Computed values

According to DFT (r2SCAN), BaSc6Ge2N4 (P4/mmm) has a shear modulus of 72 GPa and a Young's modulus of 169 GPa. According to r2SCAN+D4, Bi8Te3 (R-3m) has a calculated band gap of 0.00 eV.